First-principles data

anatase TiO2 with 2 La for Ti and 1 O vacancy in 24 formula units, lowest arrangement found, stress-free, space group Pmm2, the ideal anatase cell's axes a ≤ b, single domain at 0 K and fixed strain by DFT-PBEsol (remark: the same calculation in r2SCAN+rVV10 missed its lab check; the anatase cell is partly reconstructed; the cell is polar, so this may be a frozen ferroelectric's response) -> isotropic average of the static dielectric tensor 52.8, a-axis static dielectric constant 67.7, ε$_b$(0) 62.7, static dielectric constant along c 27.9
rutile TiO2 with 6 Zr for Ti in 8 formula units, one quasi-random cell, stress-free, space group Cm, the ideal rutile cell's axes a ≤ b, single domain at 0 K and fixed strain by r²SCAN+rVV10 with PBEsol's Born charges and ε∞ (remark: this method missed its lab check; the cell is polar, so this may be a frozen ferroelectric's response; undoped rutile TiO2 comes out much too soft) -> isotropic average of the static dielectric tensor 46.4, a-axis static dielectric constant 47.1, ε$_b$(0) 47.1, static dielectric constant along c 44.9
polar orthorhombic (Pca21) ZrO2 with Ce on 12.5% of the cation sites, (001) film at 0% biaxial strain, one quasi-random Zr28Ce4O64 cell by DFT (LDA) (remark: not checked against measurements) -> mean static k value at fixed strain 27.8, static dielectric constant normal to the film at fixed strain 31.3, average ion-clamped dielectric constant ε$_∞$ 5.81, static dielectric constant along the long a axis at fixed strain 23.3, b-axis static k value at fixed strain 28.9, ε$_c$ at fixed strain (static, polar axis) 31.3
tetragonal (P42/nmc) Hf0.5Zr0.5O2, clamped to the polar phase's (101) plane at -2% biaxial strain, in its own lowest orientation, one quasi-random Hf16Zr16O64 cell by DFT (LDA) (remark: the same calculation in r2SCAN+rVV10 missed its lab check) -> mean static k value at fixed strain 37.2, out-of-plane static dielectric constant (constant strain, fourfold axis ~45° from the surface normal) 37.8, lowest principal low-frequency permittivity at constant strain, electronic plus ionic 18.8, intermediate principal static dielectric constant at constant strain 41.9, highest principal component of the static clamped-strain permittivity 51.0
HfO$_2$ (Pca2₁) doped with Ce at 6.25% of the cation sublattice, (111) thin film under +1% biaxial strain, one quasirandom Hf$_{30}$Ce$_2$O$_{64}$ supercell by DFT-PBEsol (remark: not checked against measurements) -> mean static k value at fixed strain 24.6, static dielectric constant normal to the film at fixed strain 23.8, average ion-clamped dielectric constant ε$_∞$ 5.31, static dielectric constant along the long a axis at fixed strain 21.6, b-axis static k value at fixed strain 27.2, ε$_c$ at fixed strain (static, polar axis) 25.1
Hf$_{0.5}$Zr$_{0.5}$O$_2$ in the tetragonal P42/nmc structure with Sr replacing 3.12% of the cations, charge-balanced by vacancies on 1.56% of the O sites, Zr$_{16}$Hf$_{15}$SrO$_{63}$ SQS supercell, one configuration, matched to the polar phase's (111) plane at 0% biaxial strain, own lowest-energy orientation by r²SCAN+rVV10 (remark: this method missed its lab check) -> mean static k value at fixed strain 56.3, out-of-plane static dielectric constant (constant strain, fourfold axis ~55° from the surface normal) 60.7, lowest principal low-frequency permittivity at constant strain, electronic plus ionic 22.1, intermediate principal static dielectric constant at constant strain 63.4, highest principal component of the static clamped-strain permittivity 83.5
anatase TiO$_2$:Ga,Mo (2 Ga and 1 Mo at Ti sites, 8-formula-unit cell), most stable arrangement identified, unstressed, Cm (No. 8), ideal anatase frame with a ≤ b, mechanically clamped monodomain at 0 K by DFT (LDA) (remark: the same calculation in r2SCAN+rVV10 missed its lab check) -> isotropic average of the static dielectric tensor 31.8, a-axis static dielectric constant 36.6, ε$_b$(0) 37.0, static dielectric constant along c 21.7
Ca-doped monoclinic HfO$_2$ (P21/c) with Ca on 3.12% of cation sites and charge-compensating vacancies on 1.56% of O sites, Hf$_{31}$CaO$_{63}$ SQS supercell, one configuration, matched to the polar phase's (001) plane at -2% biaxial strain, own lowest-energy orientation by DFT (LDA) (remark: not checked against measurements) -> mean static k value at fixed strain 16.5, out-of-plane static permittivity at fixed strain, long axis along the film normal and twofold axis in plane 14.2, average ion-clamped dielectric constant ε$_∞$ 4.96, lowest principal low-frequency permittivity at constant strain, electronic plus ionic 13.9, intermediate principal static dielectric constant at constant strain 17.3, highest principal component of the static clamped-strain permittivity 18.2